First-principles data

compound  space group  experiment  theory  remark  E$_{form}$ [eV per atom]
magnesium niobium oxide Mg$_{2}$NbO$_{3}$  C2/m  -  GGA-PBEsol  doubtful: it relaxed to a cell whose proportions differ from the given one's by over 8%  -2.19
Pd3Pt3Ag2  C2/m  -  r2SCAN+D3(BJ)-ATM  -  -0.05
La-Mg-Zn compound LaMg$_{2}$Zn$_{2}$  C2/m  -  WC  -  -0.17
HgZn$_{3}$S$_{3}$Te  P3m1  -  BEEF-vdW  -  -0.51
α-Ga$_{2}$O$_{3}$  R-3c  Ga2O3 (C2/m): formation enthalpy = -1089 kJ/mol (298.15 K)  MACE-MPA-0 (machine-learned potential)  -  -1.99
MgHfAsP  P2/m  -  LDA  -  -0.87
W-Ru-Co compound WRu$_{3}$Co$_{2}$  P-6m2  -  r²SCAN  -  0.21
Pd$_{3}$Au$_{3}$Cu$_{3}$In$_{2}$Sn  P-1  -  HSE  -  -0.35
InGa$_{3}$Te$_{2}$S$_{2}$  P3m1  -  HSE06+D3(BJ)  -  -0.49
Cd$_{7}$Se$_{2}$Te$_{5}$  C2/m  -  AM05  doubtful: it includes the strain energy of another functional's geometry  -0.30
ScAlN2  P2/m  -  LDA  -  -1.87
LiGaO2  I-42d  -  LDA  -  -2.21